DFT results

HSE06 hybrid DFT gives K3TmV2O8 in P-3m1, no. 164 (remark: 4f levels left out) a calculated least direct gap of 5.10 eV.

r²SCAN+rVV10 gives Cs2CuGaCl6 in Fm-3m, no. 225 a formation energy of -1.66 eV per atom.

Boltzmann equation in r²SCAN+rVV10 predicts that HoScO2Br2 in Pmmn, no. 59 (temperature: 300) has a mean lattice thermal conductivity at 300 K by the Boltzmann equation in r2SCAN of 6.10 W/(m K), a lattice thermal conductivity in its worst direction at 300 K by the Boltzmann equation in r2SCAN of 0.37 W/(m K), a ratio of the best direction's lattice thermal conductivity to the worst's at 300 K by the Boltzmann equation in r2SCAN of 24.41, a mean width of the phonons, as a share of their frequency, at 300 K by the Boltzmann equation in r2SCAN of 2.1 % and a share of the lattice thermal conductivity that is tunnelling between modes at 300 K by the Boltzmann equation in r2SCAN of 3 %.

r²SCANh predicts that TlSr2TaO6 in I4/m, no. 87 has a magnetic moment of 0.00 μB per atom.

r2SCAN meta-GGA gives Sr2CuSbO6 in I4/m, no. 87 a formation energy of -2.05 eV per atom.

PBEsol+DMFT at 600 K, paramagnetic predicts that Na2FePo2 in Ibam, no. 72 (double counting: following, kelvin: 600) has a gap of the paramagnet by DMFT of 0.0 eV, a paramagnet's largest lasting local moment along one axis by DMFT of 3.8 μB and a largest instantaneous local moment along one axis by DMFT of 3.83 μB.

r²SCAN+U+rVV10 predicts that Co3O4 (tricobalt tetraoxide) in I-4, no. 82 has a formation energy of -0.98 eV per atom. Experimentally, Co3O4 (Fd-3m) has a formation enthalpy of -891 kJ/mol.

DFT (PBE) predicts that FeVO3(TeO3) in Pm, no. 6 has a formation energy of -1.55 eV per atom.

r²SCAN+U+rVV10 predicts that Tl2VBr5 in Cmcm, no. 63 has a calculated band gap of 1.30 eV.

r2SCAN meta-GGA predicts that defect chalcopyrite cadmium gallium sulfide has a magnetic moment of 0.00 μB per atom.

r²SCAN+rVV10 gives Tl2Pb2Se3 in R-3m, no. 166 a magnetic moment of 0.00 μB per atom.

DFT (PBE) gives Ho4GeO4 in Cmmm, no. 65 a formation energy of -2.73 eV per atom.